* hafnium tin carbide MAX phase in No. 194: MACE-MPA-0 (machine-learned potential) ΔEf -0.83 eV atom⁻¹
* Al3Ta3N8 in No. 174: PBE ΔEf -1.24 eV atom⁻¹
* ThNi2Ge2 in No. 129: SevenNet-0 (machine-learned potential) ΔEf -0.74 eV atom⁻¹
* AlSb in Cm, started as P1: PET-MAD-S 1.6 (machine-learned potential) ΔEf 0.12 eV atom⁻¹; vs measured: AlSb (cubic, F-43m): formation enthalpy -50.2 kJ/mol (298 K)
* NdMo6Se8 in No. 148: PBEsol ΔEf -0.77 eV atom⁻¹
* Pb2SbNbO6 in No. 38: PBEsol ΔEf -1.73 eV atom⁻¹
* copper silver sulfide in No. 63: PBEsol ΔEf -0.10 eV atom⁻¹
* Na2H2AsI in No. 6: MACE-MPA-0 (machine-learned potential) (remark: doubtful: it relaxed to a cell whose proportions differ from the given one's by over 8%) ΔEf -0.49 eV atom⁻¹
* TaSnTe4 in No. 10: r²SCAN (remark: doubtful: it includes the strain energy of another functional's geometry) ΔEf -0.27 eV atom⁻¹
* ZrTiS4 in No. 115: PBEsol (remark: doubtful: it includes the strain energy of another functional's geometry) ΔEf -1.26 eV atom⁻¹
* Hg4SeSTe2 in No. 123: r²SCAN ΔEf -0.03 eV atom⁻¹
* Th2N2Te in No. 139: LDA ΔEf -2.04 eV atom⁻¹
* Cd3WS6 in No. 225: PET-OMAD-S (machine-learned potential) ΔEf 0.15 eV atom⁻¹
* TiHf2NbO8 in No. 35: WC (remark: doubtful: it includes the strain energy of another functional's geometry) ΔEf -3.15 eV atom⁻¹
* RbMoIn2F6 in No. 225: r²SCAN ΔEf -2.29 eV atom⁻¹
* SnPbGe2 in No. 115: PBE ΔEf 0.15 eV atom⁻¹